First-principles data

r²SCAN gives a defect pair of C substituting for S and a S monovacancy in 2H-WS₂ (2H polytype, at the measured lattice, charge -1, Cs but nearly C3v symmetry, local vibrational mode: the 2nd highest of 3, mainly a stretch of W-C) a mode kinetic energy fraction on the defect C of 0.96, a fraction of the mode's kinetic energy on a W atom 1.96 Å from the defect's C atom of 0.03 and a polar angle θ of the displacement relative to c (defect C) of 87 deg.

RPBE//rev-vdW-DF2 predicts that the loss of one H atom from adsorbed CHCHO to the Rh(100) surface, leaving CHCO* and H* has an activation energy from the adsorbed reactant of 0.58 eV.